Computed values

triclinic AlBr4Cl2Sc (No. 2) by GGA-PBE -> ρ_calc 3.602 g/cm^3, mean distance to the closest neighbouring atom 2.469 angstrom, a 6.455 angstrom, b-axis lattice constant 6.462 angstrom, c 6.856 angstrom, mean separation ⟨d⟩ between chlorine and its 2 closest neighbors 2.452 angstrom
monoclinic As2Cl2LuV (No. 6), two-dimensional crystal, 1 monolayer by PET-OMat-S (machine-learned potential) (remark: doubtful: it includes the strain energy of another functional's geometry) -> ΔEf -0.9 eV/atom